According to HSE06, Tl2TeCl4IBr (space group I4) has a cell volume per atom of 34 Å3/atom. According to HSE06, the (10-10) surface plane of YAgAl4Ge2 (space group R-3m) (4.9 Å slab) has a computed band gap of 0.0 eV. According to DD-r2SCANH, K2TeS3 (space group P21/c) has a computed widest band gap in the vicinity of the Fermi level of 4.300 eV and a computed energy gap between occupied and unoccupied states of 4.300 eV. At the PBEsol level, Ni2AgCu5 (space group Pmm2) shows a cell volume per atom of 12 Å3/atom. According to r²SCAN, the (101) surface of Y5Au4Al (space group P4/mmm) (13.9 Å film) has an E_vac − E_F of 3.5 eV. At the HSE06 level, Mg2FeGa3 (space group P6_3/mmc) shows a total magnetic moment per atom of 0.4 μB/atom. According to PET-OMat-S (machine-learned potential), the (111) surface plane of uranium dinitride (space group Fm-3m) (18.1 Å slab) has a surface energy σ of 1.0 J/m^2. According to r2SCAN+D3(BJ)-ATM, Ca4MgAg3 (space group P4/mmm) has a mean density of states in a window of roughly ±0.4 eV centred on E_F of 0.698 states/eV per atom. According to HSE06, the (11-20) surface plane of Ga3AlPSb3 (space group P3m1) (6.3 Å slab) has an electron affinity (EA) of 4.4 eV. At the PBEsol level, the (010) surface plane of TaCo (space group Cmcm) (8.3 Å slab) shows a surface energy σ of 3.0 J/m^2. At the r²SCAN level, the (110) surface of BaSr2Ca3 (space group P4/mmm) (6.5 Å film) shows a mean density of states in a window of roughly ±0.2 eV centred on E_F of 1.472 states/eV per atom. At the PBEsol level, the (11-20) surface plane of CoPdGe2Si2 (space group R3m) (5.9 Å slab) shows a mean density of states in a window of roughly ±0.2 eV centred on E_F of 0.616 states/eV per atom. At the TASK level, the (100) surface plane of rubidium uranate (space group I4/mmm) (10.8 Å slab) shows an electron affinity (EA) of 1.9 eV. According to HISS, a free-standing 2D crystal of VNICl3 (space group P-1) (2-layer) has a computed E_g (direct) of 3.075 eV. According to r²SCAN, the O_N defect in Ti4InBiN2 (space group P-6m2) (on 1 of 8 sublattice sites) has a mean density of states in a window of roughly ±0.4 eV centred on E_F of 0.605 states/eV per atom. According to optB88-vdW, Cs5CuSb2 (space group R-3m) has a cell volume per atom of 43 Å3/atom. At the r²SCAN level, Ti2Ta2NbRu5 (space group P4/mmm) shows a ΔE_f of -0.6 eV atom⁻¹. At the r²SCAN level, the (110) surface plane of TaRh2Al (space group P4/mmm) (4.1 Å slab) shows an E_vac − E_F of 4.5 eV. According to WC, Sc3In7 (space group P-1) has a mean density of states in a window of roughly ±0.4 eV centred on E_F of 0.540 states/eV per atom. According to r²SCAN, the (010) surface plane of Pb4SnS4Se (space group Cm) (4.2 Å slab) has a surface energy σ of 0.2 J/m^2. At the r2SCAN+SOC level, the (100) surface plane of MgHfBi (space group P4/nmm) (8.7 Å slab) shows a mean density of states in a window of roughly ±0.2 eV centred on E_F of 0.377 states/eV per atom. According to PBEsol, the (001) surface plane of Ti6AuGa5 (space group Immm) (17.7 Å slab) has a computed band gap of 0.0 eV. At the PBEsol level, the (0001) surface of Y2Pt6Si (space group R-3m) (5.8 Å film) shows a surface energy σ of 1.2 J/m^2. According to HSE06+D3(BJ), a free-standing 2D crystal of Mo2S2SeTe (space group Pm) (number of layers: 1) (remark: doubtful) has an ionization energy of 5.4 eV.